Relaxed structures from a DFT study of Y on La's site next to interstitial O in La2O3 (P-3m1); on the O site with 4 La at 2.37 to 2.45 Å

They can include metastable forms, forms that only their symmetry keeps from distorting, and reference structures, such as a clean host or a free molecule. Many lattices were held, and may come from another functional. Learned potentials proposed many of the starting structures, and made any amorphous part.

A supercell with the defect (47 La, 73 O and 1 Y atoms, charge -2), relaxed in r2SCAN:
121
Lattice="0 13.6321 0 11.8057 -6.816 0 0 -6.816 -12.254" pbc="T T T"
O 9.824 -10.252 -12.232
O 7.888 -6.804 -12.239
O 4.283 -6.6 -12.219
O 2.006 -3.361 -12.247
O 0.053 -0.045 -12.239
O 7.809 0.009 -12.237
O 1.987 2.938 -12.181
O 5.91 3.361 -12.215
O 11.313 0.182 -12.137
La 11.735 -11.423 -10.796
La 9.853 -7.98 -10.758
La 3.942 -4.567 -10.767
La 7.927 -4.545 -10.765
La 5.911 -7.879 -10.745
La 1.97 -1.188 -10.717
La 5.921 -1.122 -10.732
La 9.816 -1.087 -10.722
La 0.08 2.225 -10.738
La 3.904 2.269 -10.744
La 7.819 2.287 -10.709
Y 1.92 5.711 -10.654
O 3.824 4.645 -10.276
O 1.951 -5.764 -10.194
O 0.077 4.575 -10.193
O 7.862 -9.072 -10.08
O 9.898 -5.722 -10.122
O 0.015 -2.292 -10.088
O 3.966 -2.269 -10.119
O 7.842 -2.279 -10.082
O 5.954 -5.62 -10.038
O 1.994 1.041 -9.973
O 5.892 1.122 -10.027
O 9.717 1.155 -9.976
O 11.753 -11.421 -8.39
O 7.985 -4.574 -8.383
O 5.874 -7.956 -8.334
O 9.83 -7.984 -8.326
O 3.908 -4.559 -8.266
O 9.862 -1.147 -8.289
O 0.02 2.289 -8.293
O 3.927 2.37 -8.346
O 1.947 5.693 -8.325
O 2.008 -1.188 -8.175
O 5.908 -1.138 -8.237
O 7.848 2.324 -8.202
La 9.879 -5.727 -7.656
La 5.976 -5.649 -7.653
La 0.018 4.552 -7.65
La 3.9 4.594 -7.662
La 1.899 7.961 -7.66
La 11.802 -9.156 -7.65
La 3.993 -2.309 -7.6
La 7.884 -2.323 -7.624
La 9.811 1.116 -7.608
La 2.005 1.153 -7.619
La 5.869 1.161 -7.602
La 7.847 4.591 -7.63
O 6.229 -3.622 -6.297
O 7.866 -6.824 -6.198
O 1.649 -3.616 -6.2
O 11.802 -0.026 -6.151
O 3.943 0.303 -6.204
O 1.98 3.513 -6.176
O 11.74 -6.855 -6.145
O 9.836 -3.402 -6.113
O 7.884 0.015 -6.086
O 5.865 3.466 -6.107
O 3.904 6.789 -6.102
O 9.955 3.454 -6.034
O 4.008 -2.388 -5.13
La 2.066 -1.072 -4.799
La 3.912 -4.644 -4.7
La 9.932 -7.977 -4.57
La 7.867 -4.548 -4.638
La 11.749 -4.529 -4.62
La 9.821 -1.136 -4.608
La 3.931 2.291 -4.619
La 7.898 2.278 -4.612
La 1.957 5.664 -4.623
La 5.901 5.663 -4.625
La 0.022 9.148 -4.566
La 5.851 -1.099 -4.532
O 1.88 1.219 -4.092
O 9.823 -5.713 -3.973
O 7.854 -2.264 -3.961
O 5.935 1.165 -3.969
O 7.891 4.555 -3.977
O 1.955 7.931 -3.959
O 5.885 7.942 -3.98
O 11.789 -2.277 -3.945
O 9.846 1.127 -3.946
O 3.938 4.569 -3.945
O 0.206 -2.154 -3.755
O 3.275 -0.749 -2.912
O 3.927 9.288 -2.307
O 7.827 -4.537 -2.181
O 0.026 2.227 -2.164
O 3.928 2.306 -2.195
O 7.91 2.286 -2.181
O 1.97 5.646 -2.183
O 9.833 5.643 -2.162
O 5.903 5.705 -2.187
O 5.949 -1.206 -2.146
O 9.852 -1.156 -2.149
O 11.788 2.276 -2.124
La 2.074 1 -1.626
La 9.81 -5.686 -1.505
La 7.879 -2.295 -1.505
La 5.898 1.132 -1.529
La 9.845 1.115 -1.503
La 0.043 4.5 -1.508
La 3.937 4.545 -1.502
La 7.841 4.553 -1.515
La 1.997 7.95 -1.518
La 5.852 8.004 -1.543
La 11.733 4.505 -1.336
La 3.893 -2.171 -1.248
O 1.828 -1.149 -0.623
O 5.921 3.425 -0.05
O 3.955 6.898 -0.06
O 9.845 3.408 -0.008
